First-principles data

Formula  System  Method  Remark  Result
TiO2 (rutile)  (110) film at -1% biaxial strain, space group Imma, the ideal rutile cell's axes a ≤ b  r2SCAN+rVV10  not checked against measurements  cell parameter a 4.572 Å; b 4.572 Å; length of lattice vector c 2.921 Å; formula unit volume Vfu 30.53 Å³; maximum absolute deviation of the lattice angles α, β, γ from 90° 0.9 deg
aqueous germanium–germanium bond oxidation in the GeH2(GeH3)–GeH3 cluster model of Ge with ClO⁻ as the oxidant  3 further explicit waters, etchant at 1 mol/L, one-step oxidation  ωB97M-V/SMD//B3LYP-D4  this method missed its lab check  G_rel of the reactant complex (RC) at 25 °C, with the infinitely separated reactants set to zero 28.2 kJ mol⁻¹; Gibbs energy of the transition state relative to the separated reactants (2 Ge-O bonds form, Ge-Ge breaks and O-Cl breaks, 25 °C) 129.1 kJ/mol; G(product complex) − G(separated reactants) at 25 °C -305.6 kJ mol⁻¹
clean NiSi(010) (Pnma setting, b the shortest axis)  C atom (bonded to 3 H and C; one of 2 alike) of intact adsorbed acetylacetone (enol), coverage 0.89 per nm²  r2SCAN ΔSCF on r2SCAN+rVV10 geometries  its lab check passed, but had no case like this; the thin slab distorts; the surface is metastable, as it has a lower form  BE(C 1s) relative to the Fermi edge with single-line experimental calibration 285.12 eV
anatase polymorph of TiO2 with 2 O-site vacancies and substitution of 2 Ti by Sr per 8 formula units  lowest arrangement found, stress-free, space group P-1  DD-PBE0 on r2SCAN+rVV10 geometries  not checked against measurements; the anatase cell is probably only metastable; the anatase cell is partly reconstructed  theoretical VBM–CBM gap 4.73 eV